{"formula": "copper dialuminide", "sg": "I4/mcm", "case": "free-standing (100) slab, 0.5 nm thick,, 5 atomic layers, symmetric Al termination, as-cut d12 = 1.09 Å to the subsurface Al layer", "xc": "PBEsol on rescaled r²SCAN geometries", "remark": "this method missed its lab check on elements' work functions", "work function [eV]": 4.62}
{"formula": "wurtzite AlN", "sg": "P63mc", "case": "interstitial C, net spin 0 μB at charge +2 and 1 μB at charge +1, in a metastable form at charge +2", "xc": "HISS", "remark": "such values missed their lab check", "lattice relaxation energy in charge state +2, starting from the relaxed structure of charge state +1 [eV]": 1.60, "lattice relaxation energy in charge state +1, starting from the relaxed structure of charge state +2 [eV]": 1.60}
{"formula": "clean tungsten (110) surface", "case": "reaction SiMe2(nBu)(NMe2) → SiMe2(nBu)* + NMe2* (SiMe2(nBu)(NMe2) = butyl(dimethylamino)dimethylsilane), in-plane cell area 1.13 nm²", "xc": "rev-vdW-DF2//r²SCAN+rVV10", "remark": "not checked against measurements", "reaction energy to the adsorbed products, relative to the separated reactants [eV]": -1.73}
{"formula": "methylated amorphous SiO2 (a model of SiOCH), with 2.8 Si-CH3 and 1.4 OH per nm²", "case": "tricarbonyl(trimethylenemethane)ruthenium adsorbed on a full inhibitor layer of HCOOH (bound by HCOOH + OH* → CHO2* + H2O; 1.4 per nm²), 1.45 nm² cell", "xc": "HSE06-D3(BJ)//r²SCAN+rVV10", "remark": "not checked against measurements; one patch of a glass that a learned potential made; the slab may have a lower form", "non-dissociative adsorption energy (negative if bound) [eV]": -0.57}
{"formula": "bare monoclinic WO3(001)", "case": "ordered monolayer of the thiol C11H24OS (R-SH → RS* + H*, R = 11-hydroxyundecyl, H* on a surface anion), 3.69 molecules per nm², 2 per cell", "xc": "BEEF-vdW on rev-vdW-DF2 geometries", "remark": "this kind of calculation missed its lab check; such changes were mostly too negative; protons moved, so the layer isn't quite the equation's product", "WF shift vs. uncoated substrate (flat-band vacuum-level step) [eV]": -1.37}
{"formula": "wurtzite AlN alloyed with Gd at 16.7% of the cation sites", "case": "0 GPa, Al40Gd8N48 quasirandom supercell, single configuration", "xc": "PBEsol", "basal-plane static dielectric constant at fixed strain": 9.94, "static dielectric constant along c at fixed strain": 12.16}
{"formula": "zinc-blende boron phosphide", "sg": "F-43m", "case": "substitutional arsenic on the boron site (AsB), charge state +1, 1 unpaired electron, free-carrier scattering neglected, defect concentration 1 × 10²⁰ cm⁻³", "xc": "HSE06 (partly with r²SCAN force constants) + T-matrix and Boltzmann transport", "remark": "the same calculation in r2SCAN missed its lab check on dopants that give free carriers; leaves out scattering by the defect's spin or reorientation; from a small supercell, whose images affect the defect strongly", "mean phonon scattering rate at 1.5 THz due solely to defect-induced IFC changes [ns⁻¹]": 0.099, "mean phonon scattering rate at 2 THz due solely to defect-induced IFC changes [ns⁻¹]": 0.34, "mean phonon scattering rate at 3 THz due solely to defect-induced IFC changes [ns⁻¹]": 2.2, "mean phonon scattering rate at 4 THz due solely to defect-induced IFC changes [ns⁻¹]": 13, "mean phonon scattering rate at 6 THz due solely to defect-induced IFC changes [ns⁻¹]": 210, "mean phonon scattering rate at 8 THz due solely to defect-induced IFC changes [ns⁻¹]": 110}
{"formula": "O adatom on Cu(100)", "xc": "transition-state theory on r²SCAN+rVV10", "remark": "this method missed its lab check on barriers", "single-path hopping rate in the most favorable direction at 25 °C [s⁻¹]": 0.00096, "single-path hopping rate in the most favorable direction at 100 °C [s⁻¹]": 1.4, "single-path hopping rate in the most favorable direction at 250 °C [s⁻¹]": 5700, "single-path hopping rate in the most favorable direction at 400 °C [s⁻¹]": 570000}
{"formula": "β-silicon nitride", "case": "substitutional boron on the silicon site paired with silicon on the nitrogen site (BSi–SiN), charge +2, on the N site with 3 Si at 1.73 Å, atom: Si with 2 N at 1.88 to 2.02 Å, 2 Si at 2.22 to 2.32 Å and 1 B at 2.35 Å, part of the defect", "xc": "PBEsol ΔSCF on r²SCAN geometries", "remark": "such values missed their lab check; the frozen core may make Si's shifts 10 to 20% too large", "Si 2p core-level shift relative to the perfect crystal [eV]": 0.26}
{"formula": "a-HfO2 (6.7 OH/nm²)", "case": "reaction AlMe2(OiPr) → AlMe(OiPr)* + Me* (AlMe2(OiPr) = isopropoxodimethylaluminium), in-plane cell area 1.19 nm²", "xc": "r²SCAN+rVV10", "remark": "one patch of a glass that a learned potential made", "Al–O separation at the saddle point for the bond that forms [Å]": 1.83, "C–Hf separation at the saddle point for the bond that forms [Å]": 2.37, "dTS(Al–C) of the bond cleaved in the reaction [Å]": 2.62, "lower bound on the imaginary frequency along the reaction coordinate at the transition state [cm^-1]": 114}
{"formula": "low-density amorphous InGaZnO4 (4.75 g/cm³)", "case": "O atom (bonded to 1 In, 2 Ga and 1 Zn at 1.86 to 2.41 Å), pristine structure from quench run 6", "xc": "HSE06 on r²SCAN geometries", "remark": "such values missed their lab check; a learned potential made the glass", "¹⁷O NMR quadrupolar coupling parameter C_Q [MHz]": 2.90}
{"formula": "gaseous Ti(NEtMe)3⁻", "case": "triplet, anion of: tris(ethylmethylamido)titanium", "xc": "ωB97X-D3(BJ)", "zero-point vibrational energy [eV]": 8.894}
{"formula": "an O vacancy with added H near the interface of amorphous SiO2 on amorphous InGaZnO4 (model 2)", "case": "0.5 Å into the amorphous SiO2 from interface 2", "xc": "r²SCAN", "remark": "one site in one model; shallow levels aren't counted; the passivant doesn't stay bonded at the defect; its depth differs with its charge", "q(EF = E_VBM), a-InGaZnO4 [e]": 3, "charge state of lowest formation energy at the conduction band minimum of amorphous InGaZnO4 [e]": 1}
{"formula": "diamond cubic Si", "sg": "Fd-3m", "case": "interstitial Hf, charge 0, spin 1, about C3v symmetry, nucleus: Hf with 10 Si at 2.47 to 2.82 Å, part of the defect and with the most spin", "xc": "HSE06", "remark": "hardly checked against measurements for such a metal; the ground state is unsure; sensitive to the k-mesh; rough, as it's sensitive to the k-mesh; the orbital term is left out, and may be large; the isotropic part lacks core polarization", "¹⁷⁷Hf principal hyperfine coupling constant (smallest in magnitude) [MHz]": -1.74, "principal component of A(¹⁷⁷Hf) with the second-largest magnitude [MHz]": -1.74, "principal component of A(¹⁷⁷Hf) with the largest absolute value [MHz]": -7.49}
{"formula": "Re on W's site in free-standing monolayer 2H-WSe2", "xc": "HSE06", "remark": "such sites, shapes and spins missed their lab check", "total spin moment, charge state +1 [μB]": 0.0, "d(Re–Se) to the nearest neighbour at q = +1 [Å]": 2.50, "atomic charge of Re by Bader partitioning, total charge +1 [e]": 0.65, "total spin moment, charge state 0 [μB]": 1, "d(Re–Se) to the nearest neighbour at q = 0 [Å]": 2.47, "atomic charge of Re by Bader partitioning, total charge 0 [e]": 0.69}
{"formula": "aqueous Ge-Sn scission with F⁻ as the etching species (GeH3-SnH3 cluster for GeSn)", "case": "3 additional explicit water molecules, 1 M etchant, direct pathway without adduct formation", "xc": "ωB97M-V/C-PCM//B3LYP-D4", "remark": "this method missed its lab check; the change with temperature is unreliable", "decadic logarithm of the Eyring–Polanyi rate per bond in s⁻¹ at 80 °C with etchant at 1 mol dm⁻³": -7.9}
{"formula": "cubic diamond (carbon)", "case": "hafnium on a lattice site (HfC), chemical potentials referenced to the elemental phases", "xc": "HSE06", "remark": "not converged with the cell's size; a hybrid suits this metal reservoir poorly; not checked against measurements", "E_f(q = -1, EF = E_VBM) [eV]": 18.29}
{"formula": "Ru(0001) surface with a 1/4 ML p(2×2) oxygen adlayer in hcp hollow sites", "case": "F atom (bonded to C; one of 6 alike) of intact adsorbed hexafluoroacetylacetone (enol), coverage 0.99 × 10¹⁴ cm⁻²", "xc": "r²SCAN on r²SCAN+rVV10 geometries", "Q_Bader of F (ground state) [e]": -0.66, "net Bader charge of the core-ionized fluorine atom, core-hole charge included [e]": 0.05, "core-hole-induced increase in the adsorbate's Bader electron count (overestimates CT)": 0.56, "spread of initial-state F 1s binding-energy shifts over like sites (maximum minus minimum) [eV]": 0.41}
{"formula": "monolayer MoS2, with one top S in 16 missing", "case": "etch step F2(g) → F (on 1 S) + F (on 3 Mo) (F2 breaking its F-F bond), A_cell = 1.40 nm²", "xc": "HSE06-D3(BJ)//r²SCAN+rVV10", "remark": "not checked against measurements", "relative energy of the product (separated reactants = 0) [eV]": -4.31}
{"formula": "gaseous In(NMe2)", "case": "name: (dimethylamido)indium", "xc": "B2GP-PLYP-D3(BJ)//ωB97X-D3(BJ)", "remark": "not checked against measurements; more diffuse functions might bind the anion more", "EA_ad [eV]": 0.09, "vertical electron detachment energy of the anion [eV]": 0.09}
{"formula": "*CH3NC(CH3)NCH → *CH2NC(CH3)NCH + *H on the Al/Co-terminated CoAl(110) facet", "xc": "harmonic transition-state theory on rev-vdW-DF2", "remark": "this method missed its lab check on barriers", "log10 of the forward rate constant in s⁻¹ at 200 °C": 5.8, "log10 of the forward rate constant in s⁻¹ at 300 °C": 6.9, "log10 of the forward rate constant in s⁻¹ at 400 °C": 7.7, "base-10 logarithm of the per-site reverse rate constant in s⁻¹ at 300 °C and unit coverages": 4.8}
{"formula": "splitting of Ti(NH3)F4* into TiF4* + NH3* on the mixed nitrogen/titanium-terminated TiN(100) surface", "xc": "rev-vdW-DF2", "remark": "this method puts whole depositions too far uphill", "reaction energy relative to isolated adsorbed species, without coadsorbate interactions [eV]": 0.20}
{"formula": "isolated neutral Ti–Sn atom pair", "case": "lowest potential curve found, separated-atom asymptote set to zero", "xc": "scalar-relativistic MP2", "remark": "not checked against measurements", "pair potential V(r) at r = 1.2 Å [eV]": 71.35, "pair potential V(r) at r = 1.3 Å [eV]": 47.77, "pair potential V(r) at r = 1.4 Å [eV]": 31.88, "pair potential V(r) at r = 1.5 Å [eV]": 20.51, "pair potential V(r) at r = 1.6 Å [eV]": 13.41, "pair potential V(r) at r = 1.8 Å [eV]": 4.695}
{"formula": "amorphous InGaZnO_x (In/Ga/Zn molar ratio 1/1/2)", "case": "O atom (bonded to 4 Zn; 3.31 Å from the defect) at an O vacancy holding one H (charge -1; as H on metal; the missing O was bonded to 2 In and 2 Zn; nearest metals Zn at 1.6 Å, In at 1.9 Å, Zn at 2.3 Å, In at 2.8 Å and Zn at 3.5 Å)", "xc": "HSE06 on r²SCAN geometries", "remark": "such values missed their lab check; a learned potential made the glass; metals trap two of the electrons, and in HSE06 such forms are almost never as stable as charge +1", "¹⁷O NMR quadrupolar coupling parameter C_Q [MHz]": 1.91}